Calculated properties

- Ag₄Pd₁₀NbTa (Cmmm): DFT-LDA density of states within about 0.4 eV of the Fermi level 0.464 states/eV per atom
- Sc4SnC2Se (P-6m2), neutral Se-on-Sn antisite, 32-atom cell: r2SCAN+SOC density of states within about 0.4 eV of the Fermi level 0.193 states/eV per atom
- Sn₅SSe₄ (I4/mmm): DFT (PBEsol) formation energy -0.45 eV per atom
- Sn₃Co₂Fe₂Cu₂Ge (Pmm2): r2SCAN meta-GGA magnetic moment 0.44 μB per atom
- β-cobalt(II) pyrophosphate, (1 1 0) slab, film 10.0 angstroms in thickness: DFT (PBEsol) ionization energy 5.76 eV
- CuAgSb (P4/nmm), lead substituting for antimony (PbSb), 1/8 substitution: DFT-LDA density of states within about 0.4 eV of the Fermi level 0.315 states/eV per atom
- trigonal GST-147, selenium substituting for antimony (SeSb) (site 1 of 2), 1/16 substitution: mBEEF (remark: doubtful: it includes the strain energy of another functional's geometry) substitution energy 1.17 eV
- LaAgSeTe (R-3m): r2SCAN+rVV10 electron effective mass 0.64 electron masses